Task: estimate the SOGGA result for YNb3Al8 [R3m].
Answer: volume 17 A^3/atom

Task: estimate the HSE06 hybrid DFT result for ordered Sc0.25Al0.75N [Amm2] (at a pressure of 8 GPa).
Answer: theoretical energy gap 4.1 eV

Task: estimate the r²SCAN+D3(BJ) result for Sr2CdO3 [Immm] (remark: without LO-TO splitting).
Answer: highest optical phonon frequency at Γ 411 cm-1

Task: estimate the LDA (VWN)+SOC result for TiTa2Mo [P4/mmm].
Answer: density of electronic states g(E) within roughly 0.2 eV on either side of the Fermi level 1.335 states/eV per atom and mean Fermi velocity ⟨vF⟩ 3.826 10⁵ m/s